First-principles data

Q: What does HSE06 at r2SCAN's lattice give for substitutional aluminum on the silicon site neighboring substitutional germanium on the silicon site (Al_Si–Ge_Si) in α-quartz SiO2 [P3_221] (charge -1, C1 symmetry, local vibrational mode: the only one, mostly of atoms other than the defect's Al, in a phonon gap) (remark: its lab check passed, but had no case like this)?
A: The vibrational frequency in the harmonic approximation is 974 cm⁻¹.